We ran WC on MnPdNi2 (I4/mmm) and found that its D(E) averaged from about 0.2 eV below to about 0.2 eV above EF is 1.410 states/eV per atom, its Fermi velocity averaged over the Fermi surface is 2.019 10⁵ m/s, its spin polarization P close to the Fermi level is -32.62 % and its largest local magnetic moment (spin contribution) is 3.498 μB.
We ran GGA-PBE on Fe2BSb (P21) (+2.25% biaxial strain in the (001) plane, other dimensions held) and found that its D(E) averaged from about 0.2 eV below to about 0.2 eV above EF is 0.637 states/eV per atom, its spin polarization P close to the Fermi level is -40.65 %, its largest local magnetic moment (spin contribution) is 2.375 μB and its direction-averaged in-plane stress σip (positive for tension) is 5.320 GPa.
When Fe2Co2PtNi (P4mm) (+2.4% biaxial strain in the (001) plane) is calculated with GGA-PBEsol, the D(E) averaged from about 0.2 eV below to about 0.2 eV above EF is 0.760 states/eV per atom, the spin polarization P close to the Fermi level is -57.30 % and the largest local magnetic moment (spin contribution) is 2.789 μB.
When Ni2GeNb (Pmmn) is calculated with GGA-PBEsol, the D(E) averaged from about 0.2 eV below to about 0.2 eV above EF is 0.893 states/eV per atom.
When TaWN2 (Pmm2) is calculated with AM05, the D(E) averaged from about 0.2 eV below to about 0.2 eV above EF is 0.400 states/eV per atom and the Fermi velocity averaged over the Fermi surface is 4.974 10⁵ m/s.
We ran rev-vdW-DF2 on ordered InP0.5Sb0.5 (R-3m) and found that its D(E) averaged from about 0.2 eV below to about 0.2 eV above EF is 0.498 states/eV per atom and its Fermi velocity averaged over the Fermi surface is 7.778 10⁵ m/s.
We ran PW91 on YHfRu2 (P4/mmm) (-3.6% biaxial strain in the (001) plane) and found that its D(E) averaged from about 0.2 eV below to about 0.2 eV above EF is 0.420 states/eV per atom and its Fermi velocity averaged over the Fermi surface is 6.617 10⁵ m/s.
When CuAsF4 (Cmmm) (at 9 GPa) is calculated with GGA-PBEsol (remark: doubtful), the D(E) averaged from about 0.2 eV below to about 0.2 eV above EF is 0.525 states/eV per atom.